At the optB88-vdW//rev-vdW-DF2 level, the reaction Cu(acac)2(g) + SiH4(g) → Cu(s) + SiH3OC(CH3)(CHC(CH3)(O))(g) + CH3CHCH2(g) + 1/2 C2H4(g) + CO2(g) (acac: acetylacetonate) (remark: this method missed its lab check, putting depositions too far uphill) shows an electronic energy change of the reaction, ΔE of -0.69 eV, a Gibbs reaction energy at 200 °C, all gases at 1 bar each of -1.88 eV, a Gibbs reaction energy at 300 °C, all gases at 1 bar each of -2.13 eV and a Gibbs reaction energy at 400 °C, all gases at 1 bar each of -2.37 eV. According to r2SCAN+rVV10//rev-vdW-DF2, the reaction of gaseous MoF6 with 21/2 equivalents of gaseous SiH2Cl2 to give solid MoSi2, 3/2 SiF4(g), 7 SiHCl3(g) and 7 H2(g) (remark: this method missed its lab check, putting depositions too far uphill) has an electronic energy change of the reaction, ΔE of -8.89 eV, a Gibbs reaction energy at 200 °C, all gases at 1 bar each of -10.58 eV, a Gibbs reaction energy at 300 °C, all gases at 1 bar each of -10.88 eV and a Gibbs reaction energy at 400 °C, all gases at 1 bar each of -11.19 eV. According to rev-vdW-DF2, the reaction Ru(tmm)(CO)3(g) + 4 O3(g) → Ru(s) + 5 CO2(g) + 2 CO(g) + 3 H2O(g) (tmm: trimethylenemethane) (remark: this method missed its lab check, putting depositions too far uphill) has an electronic energy change of the reaction, ΔE of -29.21 eV, a Gibbs reaction energy at 200 °C, all gases at 1 bar each of -32.39 eV, a Gibbs reaction energy at 300 °C, all gases at 1 bar each of -33.07 eV and a Gibbs reaction energy at 400 °C, all gases at 1 bar each of -33.74 eV. At the r2SCAN+rVV10//rev-vdW-DF2 level, the reaction Zr(N(CH3)2)3Cp(g) + 4 AlH3(N(CH3)3)(g) → ZrAl3(s) + AlCp(g) + 4 N(CH3)3(g) + 3 CH3NCH2(g) + 15/2 H2(g) (remark: this method missed its lab check, putting depositions too far uphill) shows an electronic energy change of the reaction, ΔE of 5.78 eV, a Gibbs reaction energy at 200 °C, all gases at 1 bar each of -1.46 eV, a Gibbs reaction energy at 300 °C, all gases at 1 bar each of -2.79 eV and a Gibbs reaction energy at 400 °C, all gases at 1 bar each of -4.14 eV. According to optB88-vdW//rev-vdW-DF2, the reaction Ni(dmap)2(g) + 5 AlH3(N(CH3)3)(g) → NiAl3(s) + 2 AlH2(dmap)(g) + 5 N(CH3)3(g) + 11/2 H2(g) (dmap: 1-dimethylamino-2-propoxide) (remark: this method missed its lab check, putting depositions too far uphill) has an electronic energy change of the reaction, ΔE of -3.24 eV, a Gibbs reaction energy at 200 °C, all gases at 1 bar each of -7.50 eV, a Gibbs reaction energy at 300 °C, all gases at 1 bar each of -8.32 eV and a Gibbs reaction energy at 400 °C, all gases at 1 bar each of -9.15 eV. According to r2SCAN+rVV10//rev-vdW-DF2, the reaction 2 Ni(PF3)4(g) + 3/2 [Al(N(CH3)2)3]2(g) → Ni2Al3(s) + 8 PF3(g) + 9 CH3NCH2(g) + 9/2 H2(g) (remark: this method missed its lab check, putting depositions too far uphill) has an electronic energy change of the reaction, ΔE of 19.56 eV, a Gibbs reaction energy at 200 °C, all gases at 1 bar each of 3.82 eV, a Gibbs reaction energy at 300 °C, all gases at 1 bar each of 1.01 eV and a Gibbs reaction energy at 400 °C, all gases at 1 bar each of -1.80 eV. At the rev-vdW-DF2 level, the reaction 2 Ru(Me-amd)2(CO)2(g) + 3/2 Si2H6(g) → Ru2Si3(s) + 4 CH3NCCH2(g) + 4 HCN(g) + 4 CO(g) + 21/2 H2(g) (Me-amd: N,N'-dimethylacetamidinate) (remark: this method missed its lab check, putting depositions too far uphill) shows an electronic energy change of the reaction, ΔE of 14.21 eV, a Gibbs reaction energy at 200 °C, all gases at 1 bar each of -0.59 eV, a Gibbs reaction energy at 300 °C, all gases at 1 bar each of -3.18 eV and a Gibbs reaction energy at 400 °C, all gases at 1 bar each of -5.79 eV. At the optB88-vdW//rev-vdW-DF2 level, the reaction Rh(acac)(cod)(g) + 67/2 O3(g) → Rh(s) + 13 CO2(g) + 67/2 O2(g) + 19/2 H2O(g) (acac: acetylacetonate, cod: 1,5-cyclooctadiene) (remark: this method missed its lab check, putting depositions too far uphill) shows an electronic energy change of the reaction, ΔE of -114.58 eV, a Gibbs reaction energy at 200 °C, all gases at 1 bar each of -129.20 eV, a Gibbs reaction energy at 300 °C, all gases at 1 bar each of -132.35 eV and a Gibbs reaction energy at 400 °C, all gases at 1 bar each of -135.42 eV.